Simulation summary

We ran rev-vdW-DF2 on SiH(CH3)3 adsorbed on Ru(0001) (remark: this method missed its lab check on binding energies) and found that its harmonic free energy of adsorption at 10 Pa (200 °C) is 0.68 eV, its harmonic free energy of adsorption at 10 Pa (300 °C) is 0.90 eV and its harmonic free energy of adsorption at 10 Pa (400 °C) is 1.12 eV. We ran dielectric-dependent r²SCAN hybrid on r²SCAN geometries on the 30-degree Shockley partial in GaAs [F-43m] (Burgers vector 1/6⟨112⟩, line along ⟨110⟩, glide plane (111), core structure: glide set, with its core atoms paired along the line, dipole array with cores 19 Å apart) (remark: not checked against measurements) and found that its line energy (core, elastic and stacking fault parts, mean of the As and Ga cores) is 0.415 eV/Å. When gaseous RuH2(PF3)4 (name: dihydridotetrakis(trifluorophosphine)ruthenium) is calculated with ωB97M-V without VV10//ωB97X-D3(BJ), the dipole moment is 0.02 D. We ran HSE06 on an O vacancy (charge +1; the missing O was bonded to 2 In and 2 Ga; nearest metals In at 2.0 Å, Ga at 2.1 Å, Ga at 2.3 Å, In at 2.6 Å and Zn at 2.9 Å) in amorphous InGaZnO4 (remark: not checked against measurements; a learned potential made the glass; it may ionize in a larger cell) and found that its energy relative to the mean of the two neighbouring charge states (positive if this form is never stable) is 0.41 eV. When monoclinic (P21/c) HfO2 with Al on 12.5% of the cation sites, Ge on 6.25% of the cation sites and compensating vacancies on 3.12% of the O sites (stress-free, one quasi-random Hf26Al4Ge2O62 cell) is calculated with r2SCAN (remark: not checked against measurements), the theoretical band gap (counting any defect levels) is 4.04 eV. When In on Si's site in beta-Si3N4 [P63/m] is calculated with HSE06, the distance from the In atom to its nearest neighbour, N (charge 0) is 1.99 Å, the displacement of the In atom from the lattice site (charge 0) is 0.12 Å, the distance from the In atom to its nearest neighbour, N (charge -1) is 2.01 Å, the displacement of the In atom from the lattice site (charge -1) is 0.10 Å, the distance from the In atom to its nearest neighbour, N (charge -3) is 2.20 Å and the displacement of the In atom from the lattice site (charge -3) is 1.93 Å. We ran LDA on wurtzite Al0.75Sc0.25N with Mg on 4.17% of the cation sites and Zr on 4.17% of the cation sites (stress-free, one quasi-random Al32Sc12Zr2Mg2N48 cell) (remark: the same calculation in r2SCAN+rVV10 missed its lab check) and found that its optical permittivity perpendicular to c is 5.34 and its optical permittivity along c is 5.64. When the gas-phase dissociation CH3OO⁺ → OCH3 + O⁺ (parent molecule: methylperoxyl radical) is calculated with ωB97M-V//ωB97X-D3(BJ) (remark: not checked against measurements; unsure, as CCSD(T) disagrees; the ion is at best metastable), the dissociation energy at 0 K is 6.28 eV. We ran LAK on r²SCAN geometries on 3C-SiC (F-43m) with P on 1.56% of the Si sites (7.6×10²⁰ cm⁻³) (periodic array of neutral dopants, at the undoped r2SCAN lattice, no spin-orbit coupling) (remark: the same calculation in HSE06 missed its lab check) and found that its theoretical change in the band gap on doping (between the host-like band edges) is -0.034 eV. When the reaction C5HF6O2* + H* → Hhfac at a full inhibitor layer of hexafluoroacetylacetone (enol) (bound by Hhfac + OH* → C5HO2F6* + H2O; 2.5 per nm²) on amorphous HfO2 with 6.7 OH per 100 Å² of surface (1.19 nm² supercell) is calculated with transition-state theory on HSE06-D3(BJ)//r²SCAN+rVV10 (remark: r2SCAN+rVV10 missed its lab check on layers' densities and losses; one patch of a glass that a learned potential made), the log10 of the net rate per site in s⁻¹, ignoring competing reactions (150 °C) is -6.9, the log10 of the net rate per site in s⁻¹, ignoring competing reactions (250 °C) is -3.0, the log10 of the net rate per site in s⁻¹, ignoring competing reactions (350 °C) is -0.4 and the log10 of the net rate per site in s⁻¹, ignoring competing reactions (450 °C) is 1.5. When interstitial Pt in alpha-quartz SiO2 [P3221] (charge -1, spin 1/2, about C1 symmetry, nucleus: O with 2 Si at 1.60 to 1.86 Å and 1 Pt at 2.35 Å, 2.35 Å from the atom with the most spin) is calculated with PBEsol on HSE06 geometries (remark: this charge is never the stable one), the isotropic ¹⁷O hyperfine coupling a is -93.3 MHz, the axial ¹⁷O hyperfine coupling b (A∥ = a + 2b) is -31.7 MHz, the quadrupole coupling eQVzz/h of ¹⁷O is 3.98 MHz and the net spin on the atom (in its Voronoi cell) is 0.197 electrons. We ran r²SCAN+rVV10//rev-vdW-DF2 on NH2 adsorbed on Mo(110) precovered with 1.7 PhEt per nm² (1.75 nm² cell, PhEt: ethylbenzene) (remark: the same calculation in rev-vdW-DF2 missed its lab check on clean surfaces; the search may have missed a lower arrangement of the layer) and found that its formation energy (against NH3(g) and H2(g)) is -1.18 eV. When Ti(cyclo[CCHCHCHCH])(CH3)2Cp adsorbed on N/Ti-terminated TiN(100) is calculated with rev-vdW-DF2, the shortest bond from adsorbate Ti to surface N is 2.04 Å, the shortest bond from adsorbate Ti to surface Ti is 2.98 Å, the shortest bond from adsorbate C to surface Ti is 2.28 Å, the longest Ti-C bond length within the adsorbate is 2.52 Å and the longest C-C bond length within the adsorbate is 1.46 Å. When Si-Ge bond oxidation in an aqueous medium with HO2⁻ as the oxidant (SiGe represented by a SiH(GeH3)(SiH3)-GeH3 cluster) (3 additional explicit water molecules, 1 M etchant, stepwise oxidation) is calculated with LC-ωPBE-D3(BJ)/SMD//B3LYP-D4 (remark: this method missed its lab check; the change with temperature is unreliable; ωB97M-V's barriers for Ge and SiGe are far above those from measured etch rates), the log10 of the Eyring rate per bond in s⁻¹ (80 °C, 1 mol/L of etchant) is 0.0. When gaseous BCl3(NHMe2) (name: trichloro(dimethylamine)boron) is calculated with ωB97M-V//ωB97X-D3(BJ) (remark: not checked against measurements), the vertical ionization energy is 10.25 eV and the adiabatic ionization energy (the cation is in loosely held pieces) is 9.20 eV. When the reaction B2H6 → B2H5* + H* (opening one of the surface's Si-Si bonds) on Si(100)-(2×1), with one Cl on each dimer atom (1.18 nm² cell, gas at 10 Pa) is calculated with transition-state theory on r²SCAN+rVV10 (remark: this method missed its lab check on sticking probabilities; the product can fall back, so it assumes a further step that takes 1 s; with estimated vibrations), the log10 of the net rate per site in s⁻¹, ignoring competing reactions (150 °C) is -26.5, the log10 of the net rate per site in s⁻¹, ignoring competing reactions (250 °C) is -21.2, the log10 of the net rate per site in s⁻¹, ignoring competing reactions (350 °C) is -18.8 and the log10 of the net rate per site in s⁻¹, ignoring competing reactions (450 °C) is -17.8. When an O atom (bonded to 2 W at 2.03 to 2.17 Å and 2 Zr at 2.13 to 2.20 Å; 2.4 Å from the defect's centre; 1.5 Å outside the electrode's outer plane that the polarization points towards) at interstitial H (0.4 Å outside the electrode's outer plane that the polarization points towards) in a stack of orthorhombic Hf0.5Zr0.5O2 between W(001) electrodes with 6.0 more O per nm² is calculated with LAK ΔSCF on r²SCAN geometries (remark: atoms' shifts narrowly missed their lab check; one small model of the interface; the stack has a lower, rebuilt form), the core-level O 1s binding-energy shift (relative to the same atom without the defect) is -0.17 eV. When the reaction O(surface) + 2 HBr(g) → 2 Br(surface) + H2O(g) on initially bare bixbyite In2O3(111), after replacing 5.1 O per nm² by 2 Br each (1.78 nm² cell) is calculated with r²SCAN+rVV10 (remark: not checked against measurements; a rebuilt layer, which a real surface needn't reach), the mean reaction energy (from zero up to this coverage) is -2.10 eV and the mean reaction energy (from 3.4 per nm² up to this coverage) is -1.04 eV. We ran r²SCAN+rVV10 on polar orthorhombic (Pca21) Hf0.5Zr0.5O2 with Y on 6.25% of the cation sites and compensating vacancies on 1.56% of the O sites ((001) epitaxial film, biaxial strain of +1%, alloy modelled by one Hf15Zr15Y2O63 SQS, spatially uniform switching via a tetragonal structure) (remark: this method missed its lab check; the tetragonal structure is no minimum here, so the path may pass by others; real films switch at far lower fields) and found that its intrinsic coercive field from the path's steepest slope (forward) is 10.4 MV/cm and its intrinsic coercive field from the path's steepest slope (backward) is 8.8 MV/cm. When SiF3CH3 adsorbed on Si-terminated C49-TiSi2(021) (axes a < c < b) is calculated with rev-vdW-DF2, the C-H bond length within the adsorbate is 1.10 Å, the C-Si bond length within the adsorbate is 1.83 Å and the longest Si-F bond length within the adsorbate is 1.60 Å. When HCOOH adsorbed on H-terminated 4H-SiC(0001), with one H on each top Si atom (associative (non-dissociative) adsorption at 1.02 nm⁻²) is calculated with r²SCAN+rVV10 (remark: not checked against measurements), the adsorption energy (negative if bound) is -0.18 eV. We ran LDA on wz-AlN with a cation-site Lu concentration of 4.17% (σ = 0, Al46Lu2N48 SQS (one configuration), homogeneous P reversal, wurtzite → h-BN-like → inverted wurtzite) (remark: the same calculation in r2SCAN+rVV10 missed its lab check; real films switch at far lower fields) and found that its intrinsic coercive field from the path's steepest slope (forward) is 26.3 MV/cm and its intrinsic coercive field from the path's steepest slope (backward) is 26.3 MV/cm. When CF2C(O)O(a) → CFC(O)O(a) + F(a) on the Cu(111) facet is calculated with rev-vdW-DF2 (remark: this method missed its lab check), the activation barrier from the adsorbed reactant is 0.70 eV. We ran CCSD(T)//ωB97X-D3(BJ) on gaseous SiMe3(NH2) (name: aminotrimethylsilane) (remark: not checked against measurements) and found that its vertical ionization energy is 9.38 eV and its adiabatic ionization energy is 8.87 eV. We ran r2SCAN on AlN [P63mc] (wurtzite structure, in uniaxial strain normal to (11-20), lateral lattice held) and found that its longitudinal modulus (at small strain) is 411 GPa. When the reaction AlMe2(OiPr) → AlC4H10O* + CH3* (AlMe2(OiPr) = isopropoxodimethylaluminium) on bare W(110) surface (1.13 nm² supercell) is calculated with r²SCAN+rVV10 (remark: this method missed its lab check on barriers; an unconfirmed saddle), the activation barrier (from the adsorbed state) is 0.02 eV and the transition-state energy (relative to the separated reactants) is -2.98 eV. We ran transition-state theory on r²SCAN+rVV10 with PBEsol's prefactor on a single Rh adatom at a B step (with a triangular microfacet), with Co in every second site of its edge, of Rh(111) (remark: this method missed its lab check on barriers; the added element's arrangement is assumed) and found that its rate per path of descending the step by a hop (25 °C) is 5.5 s⁻¹, its rate per path of descending the step by a hop (100 °C) is 1100 s⁻¹, its rate per path of descending the step by a hop (250 °C) is 490000 s⁻¹ and its rate per path of descending the step by a hop (400 °C) is 1.4e+07 s⁻¹. When the gas-phase ligand exchange HfCl4 + Al(CH3)3 → Hf(CH3)Cl3 + Al(CH3)2Cl is calculated with r²SCAN-D4//ωB97X-D3(BJ) (remark: not checked against measurements), the reaction enthalpy at 298 K is 12.3 kJ/mol. We ran r²SCAN + T-matrix and Boltzmann transport on Y replacing Zn (Y_Zn) in wurtzite ZnO [P63mc] (q = +1, n_def = 1 × 10²⁰ cm⁻³, no scattering by free carriers) (remark: this method missed its lab check on dopants that give free carriers; the defect's scattering is probably a little low) and found that its mean phonon-defect scattering rate from the force-constant change alone (1.5 THz) is 73 ns⁻¹, its mean phonon-defect scattering rate from the force-constant change alone (2 THz) is 49 ns⁻¹, its mean phonon-defect scattering rate from the force-constant change alone (3 THz) is 39 ns⁻¹ and its mean phonon-defect scattering rate from the force-constant change alone (4 THz) is 20 ns⁻¹.